Simulation summary

1. BAs in F-43m, N on As's site at the coherent twin boundary on (111), a rotation twin, charge 0: r2SCAN (VASP) Bader charge of N (on the site nearest the fault plane) -2.0 e, shortest N-B distance (on the site nearest the fault plane) 1.716 Å, displacement of N off its site (on the site nearest the fault plane) 0.02 Å, Bader charge of N (far from the fault) -2.0 e, shortest N-B distance (far from the fault) 1.716 Å, displacement of N off its site (far from the fault) 0.00 Å
2. an O vacancy with 2 N in place of 2 O beside it near the interface of amorphous Al2O3 on amorphous SiO2, 0.6 Å into the amorphous Al2O3 from interface 1: HSE06 hybrid DFT (remark: one site in one model; a metastable level; involves a charge at which two N have bonded as N2 or its anion; the defect moves or rebonds away from this site; a nearby site is lower; a lower state of another sort isn't counted; includes a wider rearrangement of the stack; an unsure charge correction; this method missed its lab check) transition level above valence band of amorphous Al2O3 (+3/+2) 1.74 eV
3. hydroxylated β-Ga2O3(010) surface (5.8 terminal OH nm⁻², 5.8 bridging OH nm⁻²), reaction O-H* + GaMe2Cl → O-GaMeCl* + CH4 (first ligand exchange), 1.37 nm² cell: rev-vdW-DF2//r2SCAN+rVV10 (remark: not checked against measurements) adsorption energy before reaction (negative if bound) -1.35 eV, reaction energy (from the separated reactants to the separated products) -1.36 eV, reaction energy (from the separated reactants to the separated products, at the best site found) -2.07 eV, reaction energy (from the separated reactants to the adsorbed products, before desorption) -1.46 eV, desorption energy of the gaseous product 0.10 eV
4. α-cristobalite SiO2(101) with a surface chlorine density of 4.9 nm⁻², etch step (*O)3SiCl + HF(g) → (*O)2SiClF + *OH (HF breaking the Si-O back bond), 1.63 nm² cell: r2SCAN+rVV10 Si-F distance at the transition state (a bond that the reaction forms) 1.87 Å, O-H distance at the transition state (a bond that the reaction forms) 1.12 Å, F-H distance at the transition state (a bond that the reaction breaks) 1.25 Å, Si-O distance at the transition state (a bond that the reaction breaks) 1.78 Å, lower bound on the transition state's imaginary frequency 594 cm-1
5. polar Pca2₁ phase of Hf0.5Zr0.5O2 with 3.12 cat.% La and 3.12 cat.% P, stress-free, one quasi-random Hf15Zr15LaPO64 cell, uniform polarization reversal with oxygen crossing the cation planes, through Pbcm: r2SCAN+rVV10 (remark: not checked against measurements) switching barrier 156.0 meV per formula unit, energy of the reversed state relative to the start, with the dopants left in place 12.1 meV per formula unit, spontaneous polarization (half the charge switched along c) 73.0 μC/cm²
6. bare Mo(110), band of the rock of CH3 bonded to Ga and Mo (the higher in wavenumber of 2 such; one mode per cell) at the reacting site after the step GaMe3 → GaMe2* + Me*, 1.1 nm² cell: r2SCAN+rVV10 (remark: not checked against measurements; the product may have lower forms) infrared intensity (per cell, field normal to the surface) 0.0 km/mol
7. t-Hf0.5Zr0.5O2:Er (P42/nmc) with 6.25% Er on the cation sublattice and 1.56% charge-compensating V_O on the O sublattice, clamped to the polar phase's (001) plane at 0% biaxial strain, in its own lowest orientation, one quasi-random Hf15Zr15Er2O63 cell: HSE06 on r2SCAN+rVV10 geometries (remark: not checked against measurements; the tetragonal cell is distorted, and is tetragonal only on average; 4f levels left out) highest filled level relative to the polar Pca21 film's (aligned at the anions) -0.09 eV, lowest empty level relative to the polar Pca21 film's (aligned at the anions) 0.78 eV
8. Al(CH2CHCH2)Cl(a) → Al(CH2CHCH2)(a) + Cl(a) on the Al-terminated (10-11) face of Ni2Al3: harmonic transition-state theory on r2SCAN+rVV10//rev-vdW-DF2 (remark: the same calculation in rev-vdW-DF2 missed its lab check on barriers) log10 of the forward rate constant in s⁻¹ (200 °C) 10.3, log10 of the forward rate constant in s⁻¹ (300 °C) 10.7, log10 of the forward rate constant in s⁻¹ (400 °C) 10.9, log10 of the backward rate constant in s⁻¹ (300 °C, per site at unit coverages) 10.8
9. interstitial Zr in amorphous Si3N4, charge 0, mean over cells' lowest sites: r2SCAN meta-GGA (remark: not checked against measurements; a learned potential made the glass; the guest binds to a flaw of the glass in some cells) solution energy (against bulk Zr) -0.51 eV, solution energy (against a free Zr atom) -6.18 eV
10. hydroxylated hexagonal La2O3(0001) at a coverage of 10.0 OH per nm², band of the Mo-O stretch of OH bonded to two La and Mo (one mode per cell) at the reacting site after the step O-H* + MoO2Cl2 → O-MoO2Cl* + HCl, 1.2 nm² cell: GGA-PBEsol (remark: one of several forms of this termination; the product may have lower forms) mean length of the stretching bonds 2.050 Å
11. amorphous InGaZnO4 (cooled at 3 K/ps), O atom (neighbours Ga at 1.84 Å (which has 4 O), In at 2.16 Å (4 O), In at 2.19 Å (6 O), In at 2.44 Å (6 O); 2.66 Å from the defect) at an O vacancy (charge +2; the missing O was bonded to 2 In, 1 Ga and 1 Zn; nearest metals Zn at 2.3 Å, Ga at 2.3 Å, In at 2.4 Å, In at 2.4 Å and Zn at 3.7 Å), 1 eV broadening, energy scale calibrated to ZnO's measured peak: r2SCAN with half a core hole (remark: not checked against measurements; a learned potential made the glass) peak cross-section of the O K-edge absorption (1st of 3 peaks) 1.14 Mb, peak cross-section of the O K-edge absorption (2nd of 3 peaks) 0.93 Mb, peak cross-section of the O K-edge absorption (3rd of 3 peaks) 0.50 Mb
12. TiAl3 in I4/mmm, D022 structure, in tension along [100], other stresses relaxed: r2SCAN meta-GGA stiffness of the softest long-wavelength acoustic wave (at 12.5% tensile strain) 13.2 GPa
13. aqueous conversion of [Hf(C3H4O3)(OH)4]²⁻ (distorted octahedral, singlet, ligand bound by 1 alcohol O and 1 carboxyl O) to [Hf(C3H5O3)(OH)5]²⁻ (octahedral, singlet, ligand bound by 1 carboxyl O, protonated at alcohol O), balanced by liquid water; ligand, in any protonation state: L-lactate: PBE0-D3(BJ)/SMD//B3LYP-D4 with no outer waters (remark: not checked against measurements) standard Gibbs energy change at 25 °C 31.2 kJ/mol
14. amorphous HfO2 with 6.7 OH per nm², C atom (in C5HF6O2; bonded to O and 2 C; one of 2 alike) of reacted hexafluoroacetylacetone (enol) (split into C5HF6O2 (on Hf) and H (on O)), coverage 0.84 per nm²: r2SCAN ΔSCF on r2SCAN+rVV10 geometries (remark: not checked against measurements; one small patch, and a learned potential made the glass; other products may be lower) initial-state part of the C 1s shift (relative to C bonded to O and 2 C in gaseous Hhfac, a mean over 2 such atoms) -1.04 eV
15. GaAs(110) (clean surface), C atom (bonded to 3 H and Al; one of 2 alike) of intact adsorbed AlMe2(OiPr), coverage 0.74 per nm²: HSE06 ΔSCF on r2SCAN+rVV10 geometries (remark: its lab check passed, but had no case like this) core-level C 1s binding energy (from the vacuum level of the adsorbate-free surface, calibrated to one measured line) 288.23 eV
16. unmodified copper (100), ordered monolayer of the carboxylic acid C7HF5O2 (R-COOH → RCOO* + ½ H2, R = pentafluorophenyl), 3.16 molecules per nm², 2 per cell: rev-vdW-DF2 (remark: this kind of calculation missed its lab check; such tilts were far too large) mean tilt of the tails from the surface normal 43 degrees